Calculated properties

| Compound | Symmetry | Case | Theory | Mean outward shift of the defect site's first shell of neighbours [Å] | Largest shift of a host atom [Å] |
|---|---|---|---|---|---|
| ZrTi3Si8 | C222 | neutral Ti vacancy (10-fold site), 36-atom cell | PBEsol | -0.033 | 0.126 |
| rhombohedral NbLiF₆ | #148 | neutral V_Li center, 32-atom simulation cell | PBEsol | 0.045 | 0.143 |
| tetragonal Pd | #139 | neutral V_Pd center, 27-atom supercell at +1% (001) epitaxial strain | PBEsol | -0.041 | 0.044 |
| trigonal Sn₂S₃Te | #156 | neutral V_S center (site 3 of 3), 24-atom simulation cell | PBE+D3(BJ) | 0.014 | 0.696 |
| orthorhombic TiSnBa₂O₆ | #38 | neutral Ti_Ba center, 30-atom simulation cell | PBEsol | -0.018 | 0.473 |
| trigonal SnSSe | #156 | neutral V_Sn center (next to 6 Se), 24-atom simulation cell | PBE+D3(BJ) | -0.217 | 1.265 |
| ZrPtSi | Pnma | neutral Pt vacancy, 24-atom cell | PBE | -0.081 | 0.107 |
| trigonal AlIn₂Sb₃ | #156 | neutral V_Sb center (next to 1 Al and 3 In), 24-atom simulation cell | r²SCAN | -0.235 | 0.828 |